DFT results

We ran BEEF-vdW on rev-vdW-DF2 geometries on an ordered monolayer of the phosphonic acid C10H6F17O3P (R-PO(OH)2 → RPO3H* + ½ H2, R = 1H,1H,2H,2H-perfluorodecyl) on Ag(111) (clean surface) (2.32 molecules per nm², 1 per cell) (remark: this kind of calculation missed its lab check; such changes were mostly too negative) and found that its work-function modification Δϕ due to the coating is 0.94 eV.